At the r2SCAN, with independent particles level, the samarium titanium antimonide Sm3TiSb5 (No. 193) shows a film's extinction coefficient k at 365 nm of 2.56 and a film's refractive index n at 365 nm of 2.71. At the optB86b-vdW level, KZr2Te4 (R-3m) shows a density of 5.72 g/cm³, an energy above competing phases of 11 meV/atom and a states at Fermi level of 0.45 per eV per atom. At the r2SCAN+D4 level, the gold antimonide Au2Sb3 (No. 166) shows a volume of 24.0 Å³/atom. According to r2SCAN, the (10-11) surface of Ta4AlC3 (P63/mmc) has a surface energy of 2.47 J/m2. At the r2SCAN level, BaAlF5 (P212121) shows a lattice thermal conductivity along a at 300 K by the Boltzmann equation in r2SCAN of 1.90 W/(m K), a lattice thermal conductivity along b at 300 K by the Boltzmann equation in r2SCAN of 1.54 W/(m K), a lattice thermal conductivity along c at 300 K by the Boltzmann equation in r2SCAN of 1.42 W/(m K), a free path beyond which half of the heat is carried at 300 K by the Boltzmann equation in r2SCAN of 12.3 nm, a mean lattice thermal conductivity with one isotope of each element at 300 K by the Boltzmann equation in r2SCAN of 1.62 W/(m K) and a share of the heat-carrying phonons' scattering that is by four-phonon collisions at 300 K by the Boltzmann equation in r2SCAN of 8.6 %. At the r2SCAN level, HfCuAu intermetallic (No. 129) shows a volume of 16.8 Å³/atom. At the a learned potential, harmonic, on a structure that the potential relaxed and DFT didn't level, the lanthanum titanium tin oxide La4Ti2SnO12 (No. 148) shows a lowest optical phonon at Γ (negative if imaginary) by a learned potential of 79 cm⁻¹, a highest phonon at Γ without the LO shift by a learned potential of 762 cm⁻¹, a lowest phonon among the waves that double the cell (negative if imaginary) by a learned potential of 33 cm⁻¹, a most imaginary phonon (negative, or 0 if there is none) by a learned potential of 0 cm⁻¹, a top of the phonon spectrum by a learned potential of 768 cm⁻¹ and a mean phonon frequency by a learned potential of 334 cm⁻¹. At the Boltzmann equation in r2SCAN level, the silver platinum fluoride AgPtF6 (No. 2) shows a share of the lattice thermal conductivity that is tunnelling between modes at 300 K by the Boltzmann equation in r2SCAN of 20.21 % and a mean width of the phonons, as a share of their frequency, at 300 K by the Boltzmann equation in r2SCAN of 4.91 %. At the r2SCAN level, CaHfO3 (calcium hafnate) (No. 161) shows a bulk modulus of 165 GPa. At the r2SCAN+rVV10, Reuss's bound at 300 K level, the cesium dysprosium cadmium telluride CsDyCdTe3 (No. 63) shows a Reuss bulk modulus at 300 K by r2SCAN with dispersion forces of 19.0 GPa. In experiments on La2Sn2O7 (pyrochlore, Fd-3m), the band gap is 4.5 eV and the band gap is 4.3 eV. According to HSE06, La2Sn2O7 (lanthanum stannate) (No. 2) has a computed least direct gap of 3.93 eV and a computed band gap with spin-orbit coupling of 3.81 eV. At the r2SCAN level, a (001)-oriented surface of yttrium copper antimonide YCuSb2 (No. 129) shows a work function of 4.80 eV. At the r2SCAN+rVV10 level, the (201) surface of BaSnSb2 (Pnma) (remark: perhaps lowered by a distortion) shows a surface energy of 0.50 J/m2. According to HSE06, Si2ON2 (Cmc21) has an electronic permittivity of 3.13, a lowest optical vibration at Γ of 183 cm⁻¹ and a highest vibration at Γ, with the longitudinal shift of 1240 cm⁻¹. At the HSE06 with spin-orbit coupling where it matters level, Bi1 Sb3 Te6 (No. 160) shows a mean electron effective mass of 0.15 m_e. At the r2SCAN level, Sc4Ni3Ga (R-3m) shows a density of 5.40 g/cm³, an energy above competing phases of 23 meV/atom, a cohesive energy of 4.61 eV/atom and a states at Fermi level of 0.53 per eV per atom. At the Boltzmann equation in r2SCAN level, EuAl2S4 (europium thioaluminate) (No. 66) shows a share of the lattice thermal conductivity that is tunnelling between modes at 300 K by the Boltzmann equation in r2SCAN of 3.31 % and a mean width of the phonons, as a share of their frequency, at 300 K by the Boltzmann equation in r2SCAN of 1.67 %. According to r2SCAN, Sr4SbAsO (I4mm) has a formation energy of -1.84 eV/atom. According to r2SCAN, quasi-harmonic to first order, the terbium nickel germanide TbNi6Ge4 (No. 187) has a mean linear thermal expansion at 300 K by r2SCAN of 11.7 10⁻⁶/K, a mean linear thermal expansion from 300 to 1000 K by r2SCAN of 12.4 10⁻⁶/K, a mean Grüneisen parameter at 300 K by r2SCAN of 1.94 and a thermal pressure coefficient at 300 K by r2SCAN of 5.65 MPa/K. According to Boltzmann equation in r2SCAN+rVV10, with In's mass set to 45, ScInS3 (Cmc21) (temperature: 300, mass of: In, mass: 45.0) has a mean lattice thermal conductivity at 300 K by the Boltzmann equation in r2SCAN, with one element's mass changed of 5.52 W/(m K), a lattice thermal conductivity in its best direction at 300 K by the Boltzmann equation in r2SCAN, with one element's mass changed of 8.60 W/(m K), a lattice thermal conductivity in its worst direction at 300 K by the Boltzmann equation in r2SCAN, with one element's mass changed of 1.41 W/(m K), a ratio of the best direction's lattice thermal conductivity to the worst's at 300 K by the Boltzmann equation in r2SCAN, with one element's mass changed of 6.09, a mean lattice thermal conductivity with one isotope of each element at 300 K by the Boltzmann equation in r2SCAN, with one element's mass changed of 5.54 W/(m K) and a mean width of the phonons, as a share of their frequency, at 300 K by the Boltzmann equation in r2SCAN, with one element's mass changed of 1.70 %. At the r2SCAN, of the electrons alone, at long wavelengths level, K2 O6 P1 Sb1 (No. 62) shows a birefringence of 0.122 and a refractive index of 1.611. At the Boltzmann equation in r2SCAN level, the gallium aluminum nitride GaAl2N3 (No. 36) (temperature: 300) shows a mean lattice thermal conductivity in r2SCAN at 300 K of 109.8 W/(m K), a lattice thermal conductivity in its worst direction at 300 K by the Boltzmann equation in r2SCAN of 106.24 W/(m K), a ratio of the best direction's lattice thermal conductivity to the worst's at 300 K by the Boltzmann equation in r2SCAN of 1.07, a mean width of the phonons, as a share of their frequency, at 300 K by the Boltzmann equation in r2SCAN of 0.30 % and a share of the lattice thermal conductivity that is tunnelling between modes at 300 K by the Boltzmann equation in r2SCAN of 0.00 %. According to HSE06 with spin-orbit coupling, Co2Si-type distrontium germanide has a band gap by HSE06 with spin-orbit coupling of 0.78 eV and an inversion energy by HSE06 (negative if inverted) of 0.86 eV. At the HSE06 level, Ba3 Ca2 N6 Si2 (No. 15) shows a computed band gap of 2.63 eV.